DFT results

tetragonal CuIrMg4 (space group P4/mmm), neutral antisite copper on the magnesium sublattice (CuMg) (13-fold site), 24-atom supercell | AM05 | DOS near EF (about ±0.4 eV) 0.328 states/eV per atom